r²SCAN predicts that TmScCr4Si4 [P4/mmm] (remark: 4f moments left out) has a net spin moment of 0.0 Bohr magnetons per atom.

r²SCAN+rVV10 gives FeCN3H6S2 [P2_1/c] a compression modulus of 20 GPa.

r²SCAN gives SrCuC [P1] an average volume per atom of 18 A^3/atom.

HSE06 predicts that NaTlBr2F2 [R-3m] has a computed band gap of 2.1 eV.

r²SCAN gives Ti4RuGe [I422] a net spin moment of 0.0 Bohr magnetons per atom.

r²SCAN predicts that AlBN2 [P2_1/c] has an average volume per atom of 10 A^3/atom.

r²SCAN predicts that the (02-21) surface plane of Mg2Sc3TiS8 [R-3m] (remark: may be polar) has a surface energy of 0.7 J/m².

r²SCAN gives MoPdAg2 [P2_1/m] a net spin moment of 0.0 Bohr magnetons per atom.

r²SCAN gives Ba3FeTiN4 [Cmce] an average volume per atom of 20 A^3/atom.

r²SCAN+rVV10 gives R-Nb2O5 [C2/m] a net spin moment of 0.0 Bohr magnetons per atom.

r²SCAN+U gives MnV4O5 [Cmc2_1] a largest atomic magnetic moment of 4.16 μB, a magnetic polarization J of 0.00 T and a lowest energy among non-FM spin configurations, referenced to FM of -289.9 meV per magnetic atom.

r²SCAN+rVV10 predicts that BiInNbTe5 [P1] has an E_form of -0.4 eV per atom.

r²SCAN predicts that Nb4Si3 [C2/c] has a D_calc of 6.83 g/cm3, a formation energy ΔE_cp relative to the most competing phases of 26 meV per atom, a crystal binding energy relative to isolated atoms of 6.35 eV per atom and a DOS at E_F of 0.42 per eV per atom.

r²SCANh gives Ca2Ge3O8 [R-3m] a net spin moment of 0.0 Bohr magnetons per atom.

r²SCAN+U gives CdGe2VO6 [R3] a shear elastic modulus of 81 GPa and a modulus of elasticity of 213 GPa.

r²SCAN predicts that Ti4Co6Rh2In3Ga [R-3m] has a compression modulus of 163 GPa.